First-principles data

Task: estimate the transition-state theory on HSE06-D3(BJ)//r2SCAN+rVV10 result for the reaction O-H* + Hf(NMe2)4 → O-Hf(NMe2)3* + HNMe2 (Hf(NMe2)4 = tetrakis(dimethylamido)hafnium) at a full inhibitor layer of dichlorodimethylsilane (bound by SiMe2Cl2 + H* → SiC2H6Cl* + HCl; 3.3 per nm²), less one molecule per cell, on amorphous HfO2 with 6.7 OH/nm² (1.19 nm² cell, gas at 10 Pa) (remark: not checked against measurements; one patch of a glass that a learned potential made; the top may be a constrained point on the way into the layer; with estimated vibrations).
Answer: Arrhenius E_a of the reaction from the adsorbed state at 250 °C 0.49 eV, log10[k(250 °C)/s⁻¹] for the adsorbed precursor state reacting 4.0, log10 k_r (reverse reaction, k_r in s⁻¹) at 250 °C 7.2 and log10 of the reactive sticking probability at 250 °C -7.8

Task: estimate the transition-state theory on r2SCAN+rVV10 result for the reaction C5H7N2* + H2 → IMe + H* at a full inhibitor layer of 1,3-dimethylimidazol-2-ylidene (bound by IMe → C5H7N2* + ½ H2; 3.4 per nm²) on bare TiN(100) surface (1.78 nm² cell, gas at 10 Pa) (remark: this method missed its lab check on layers' densities and losses; a higher saddle may lie on the way).
Answer: Arrhenius E_a of the reaction from the adsorbed state at 250 °C 0.88 eV, base-10 logarithm of the Arrhenius A factor for reaction from the adsorbed precursor state in s⁻¹ at 250 °C 10.3, log10[k(250 °C)/s⁻¹] for the adsorbed precursor state reacting 1.8, log10 k_r (reverse reaction, k_r in s⁻¹) at 250 °C 7.0 and log10 of the reactive sticking probability at 250 °C -15.0

Task: estimate the transition-state theory on rev-vdW-DF2//r2SCAN+rVV10 result for the reaction [C6H6N]* + Ru(acac)2(CO)2 → acac* + [C6H6N]Ru(acac)(CO)2 (Ru(acac)2(CO)2 = bis(acetylacetonato)dicarbonylruthenium) at a full inhibitor layer of aniline (bound by aniline → C6H6N* + ½ H2; 5.4 per nm²) on bare copper(111) (1.48 nm² cell, gas at 10 Pa) (remark: not checked against measurements; a surface atom is drawn up, over an unknown barrier; from a constrained structure, not a true saddle; with estimated vibrations).
Answer: Arrhenius E_a of the reaction from the adsorbed state at 250 °C 2.96 eV, log10[k(250 °C)/s⁻¹] for the adsorbed precursor state reacting -15.7 and log10 of the reactive sticking probability at 250 °C -31.0

Q: What does transition-state theory on HSE06-D3(BJ)//r2SCAN+rVV10 give for the reaction Ru(EtCp)2 → C14H17Ru* + H* (by C-H scission; Ru(EtCp)2 = bis(ethylcyclopentadienyl)ruthenium) at a full inhibitor layer of bis(dimethylamino)dimethylsilane (bound by SiMe2(NMe2)2 + H* → SiC4H12N* + C2H7N; 2.0 per nm²), less one molecule per cell, on amorphous MoO3 with 4.1 OH/nm² (model of the native oxide on Mo) (1.46 nm² cell, gas at 10 Pa) (remark: not checked against measurements; from a constrained structure, not a true saddle; one patch of a glass that a learned potential made; the adsorbed precursor is ionized, so this holds only at about one per cell; with estimated vibrations)?
A: The Arrhenius E_a of the reaction from the adsorbed state at 250 °C is 0.98 eV, the log10[k(250 °C)/s⁻¹] for the adsorbed precursor state reacting is 4.2 and the base-10 logarithm of the per-site forward rate in s⁻¹ at 250 °C, assuming no reverse reaction is -2.6.